Calculated properties

| Compound | Symmetry | System | Theory | Result |
|---|---|---|---|---|
| trigonal W2SSe3 | No. 164 | 20% unlike-species pairs, P-3m1 ordering | GFN1-xTB (tight binding) | atomic volume 18 A^3/atom |
| CdGeI6 | - | 2D form, +1.6% in-plane biaxial strain | PBEsol | computed smallest valence-to-conduction band gap at the same k-point 0.473 eV |
| tetragonal IrMn3C | No. 115 | in the unit cell of Mn3IrN | PBE | net magnetization 0.0 μB per atom |
| Nb2S3Se | P-6m2 | P-6m2 order with 20% unlike pairs | PBE+D3(BJ) | E_f -1.1 eV atom⁻¹ |
| MoWS2Se2 | - | 2D form, +1.5% in-plane biaxial strain | PET-OMat-S (machine-learned potential) | energy relative to the unstrained structure 5.837 meV per atom; average in-plane stress σ2D (+ tensile, − compressive) 1.997 N/m |
| orthorhombic Al8Cu3Ir | No. 21 | +3% (010) biaxial strain | r²SCAN | DOS within ~0.4 eV of EF 0.371 states/eV per atom; mean in-plane stress (negative in compression) 5.129 GPa |
| tetragonal MoYSi | No. 129 | - | SevenNet-0 (machine-learned potential) | lowest optical phonon frequency at Γ (imaginary shown as negative) 99.61 cm-1 |
| tetragonal W5Si3 | No. 140 | ε_[001] = -1%, uniaxial | PBE | DOS within ~0.4 eV of EF 0.543 states/eV per atom |